Formula & Case & Method & Ground-state Bader charge of Sn [e] \\
\hline
monoclinic hafnium(IV) oxide & Sn dopant on a Hf site adjacent to a Ba dopant on a Hf site, charge -2, atom: Sn with 6 O at 1.95 to 2.17 Å, part of the defect & DFT (r2SCAN) & 2.54 \\